When the (001) surface of Cu2MnTe3 in Pmmn, #59 is calculated with r²SCAN+rVV10, the work function is 5.23 eV.

We ran r²SCAN on the (210) surface of TaGe in Pnma, #62 and found that its work function is 4.42 eV.

We ran r²SCAN+rVV10 on the (11-3) surface of Sc4ZrO in C2/c, #15 and found that its work function is 3.06 eV.

When the (103) surface of Pt5Be3 in P4/mmm, #123 is calculated with r²SCAN, the work function is 5.17 eV.

When the (301) surface of Hf2MoSi2 in P4/mbm, #127 is calculated with r²SCAN, the work function is 4.24 eV.

We ran r²SCAN+rVV10 on the (001) surface of TaPt3 in Pmmn, #59 and found that its work function is 5.32 eV.

When the (013) surface of Lu2Ni2Al in Immm, #71 (spin polarisation off) is calculated with LDA, the work function is 3.80 eV.

We ran r²SCAN on the (001) surface of Ni3PtSi4 in P21/m, #11 (spin polarisation off) and found that its work function is 4.72 eV.

When the (100) surface of Ni5GaAl2 in I4/mmm (no spin) is calculated with r²SCAN, the work function is 4.85 eV.

When the (31-1) surface of La2Al7 in C2/m, #12 is calculated with r²SCAN, the work function is 3.75 eV.

We ran r²SCAN on the (110) surface of L12 Ni3Sn (spin polarisation off) and found that its work function is 4.20 eV.

We ran r²SCAN on the (100) surface of CaGa4 in I4/mmm, #139 and found that its work function is 3.97 eV.

We ran r²SCAN on the (11-23) surface of RhB (rhodium monoboride) in P63/mmc, #194 and found that its work function is 4.96 eV.

We ran vdW-DF-cx on the (100) surface of HfTaSe4 in C2/m, #12 and found that its work function is 5.01 eV.

We ran r²SCAN on the (111) surface of SrRhSi2 in P21/m, #11 and found that its work function is 3.43 eV.

We ran r²SCAN+rVV10 on the (10-12) surface of Sc10Ga3Sb3 in P-62m, #189 and found that its work function is 3.82 eV.